Computed values

compound; case; theory; remark; ¹⁷O Fermi contact term [MHz]; principal ¹⁷O hyperfine coupling constant of smallest magnitude [MHz]; oxygen-17 principal hyperfine parameter A of intermediate magnitude [MHz]; principal ¹⁷O HFCC (largest in magnitude) [MHz]
a-InGaZnO4 (low density, 4.75 g/cc); "O atom (neighbours Ga at 1.86 Å (which has 4 O), Zn at 2.06 Å (3 O), Zn at 2.09 Å (4 O), In at 2.20 Å (4 O); 6.91 Å from the defect) at an O vacancy (charge +1; the missing O was bonded to 1 In, 1 Ga and 2 Zn; nearest metals Ga at 2.0 Å, In at 2.1 Å, Zn at 2.7 Å, Zn at 2.8 Å and In at 3.3 Å)"; LAK on r²SCAN geometries; "not checked against measurements; a learned potential made the glass; this form is never the stable one in HSE06"; -71.2; -61.8; -62.0; -89.8